First-principles data

* Si(100)-(2×1):Cl with one Cl per dimer Si atom, recoil ejection of SiCl from the surface, kick along the outward normal to the group SiCl as a whole, which has 3 Si-Si bonds to the surface and whose Si lies 1.94 Å below the highest atom, 1.18 nm² cell at 0 K, one trajectory after a recoil of 9.525 eV: r2SCAN molecular dynamics kinetic energy of the SiCl along the normal (at 9.72 fs) 8.56 eV, kinetic energy of the SiCl along the normal (at 20.2 fs) 6.45 eV, kinetic energy of the SiCl along the normal (at 33.86 fs) 3.97 eV, kinetic energy of the SiCl along the normal (at 50.64 fs) 2.57 eV, kinetic energy of the SiCl along the normal (at 69.3 fs) 1.84 eV, kinetic energy of the SiCl along the normal (at 91.64 fs) 1.25 eV